rev-vdW-DF2 gives bismuth ferrite in P4mm, no. 99 (+1.5% (001) biaxial strain) an out-of-plane strain ε$_{⊥}$ for the (001) orientation of -2.019 %.
PBE+D3(BJ) predicts that alpha-SnO in P4/nmm (+3.6% biaxial strain in the (001) plane) has an out-of-plane strain ε$_{⊥}$ for the (001) orientation of -2.672 %.
LDA gives BaPbHf$_{2}$O$_{6}$ in P4/mmm, no. 123 (-1% (001) biaxial strain) an out-of-plane strain ε$_{⊥}$ for the (001) orientation of 0.515 %.
PBEsol gives CoPt2Ni3Si6 in P4mm (-1% biaxial strain in the (001) plane) an out-of-plane strain ε$_{⊥}$ for the (001) orientation of 0.755 %.
PBE predicts that Rb3Na2Br5 in I4/mmm (+1.5% biaxial strain in the (001) plane) has an out-of-plane strain ε$_{⊥}$ for the (001) orientation of -0.521 %.
PBEsol predicts that Mo$_{9}$PtNiCu in P4mm, no. 99 (+0.8% (001) biaxial strain) has an out-of-plane strain ε$_{⊥}$ for the (001) orientation of -1.211 %.
PBE gives Co$_{3}$NiSi$_{8}$ in I4/mmm, no. 139 (-2% (001) biaxial strain) an out-of-plane strain ε$_{⊥}$ for the (001) orientation of 2.641 %.
PBE predicts that rutile-type vanadium(II) fluoride (-0.5% (001) biaxial strain) has an out-of-plane strain ε$_{⊥}$ for the (001) orientation of 0.416 %.
PBEsol gives Pd$_{2}$NiGe$_{2}$Si in P-4m2, no. 115 (-3.6% (001) biaxial strain) an out-of-plane strain ε$_{⊥}$ for the (001) orientation of 4.259 %.
PBEsol gives BeO in P42/mnm (-1% biaxial strain in the (001) plane) an out-of-plane strain ε$_{⊥}$ for the (001) orientation of 0.528 %.
PBEsol gives rutile TiO2 in P42/mnm (-0.75% biaxial strain in the (001) plane) an out-of-plane strain ε$_{⊥}$ for the (001) orientation of 0.508 %.
PBEsol gives MoGeSi in P4/mmm, no. 123 (-0.75% (001) biaxial strain) an out-of-plane strain ε$_{⊥}$ for the (001) orientation of 0.334 %.
PBE predicts that Cu$_{2}$InGaSe$_{4}$ in I-4, no. 82 (-2% (001) biaxial strain) has an out-of-plane strain ε$_{⊥}$ for the (001) orientation of 2.471 %.
PBE gives NaGdO$_{2}$ in I4$_{1}$/amd, no. 141 (+3% (001) biaxial strain) an out-of-plane strain ε$_{⊥}$ for the (001) orientation of -3.487 %.
PBEsol predicts that MnFeCo$_{3}$Ni$_{3}$ in P4mm, no. 99 (+1.5% (001) biaxial strain) has an out-of-plane strain ε$_{⊥}$ for the (001) orientation of -1.647 %.
PBEsol gives ordered Ni$_{3}$Ga$_{0.5}$Al$_{0.5}$ in P4/mmm, no. 123 (+1.5% (001) biaxial strain) an out-of-plane strain ε$_{⊥}$ for the (001) orientation of -1.957 %.
PBEsol gives Pb$_{2}$Hg$_{3}$S$_{5}$ in I-4m2, no. 119 (-3% (001) biaxial strain) an out-of-plane strain ε$_{⊥}$ for the (001) orientation of 4.234 %.
PBEsol predicts that RuIr in P4/mmm (+1.5% biaxial strain in the (001) plane) has an out-of-plane strain ε$_{⊥}$ for the (001) orientation of -1.186 %.
PBEsol predicts that Mg$_{2}$SnSiN$_{4}$ in I-4, no. 82 (-2% (001) biaxial strain) has an out-of-plane strain ε$_{⊥}$ for the (001) orientation of 2.700 %.
PBE predicts that Li2ZnSnSe4 in I-4 (+1% biaxial strain in the (001) plane) has an out-of-plane strain ε$_{⊥}$ for the (001) orientation of -1.218 %.
PBEsol gives ReMoO6 in P4/mmm (-2% biaxial strain in the (001) plane) an out-of-plane strain ε$_{⊥}$ for the (001) orientation of 0.345 %.
PBEsol predicts that W3MoGe3Si5 in P4mm (+1.2% biaxial strain in the (001) plane) has an out-of-plane strain ε$_{⊥}$ for the (001) orientation of -0.495 %.
PBEsol predicts that Pb$_{2}$HfTaO$_{6}$ in P4/mmm, no. 123 (-1% (001) biaxial strain) has an out-of-plane strain ε$_{⊥}$ for the (001) orientation of 0.608 %.
LDA predicts that lead titanate in P4mm, no. 99 (+3.6% (001) biaxial strain) has an out-of-plane strain ε$_{⊥}$ for the (001) orientation of -4.028 %.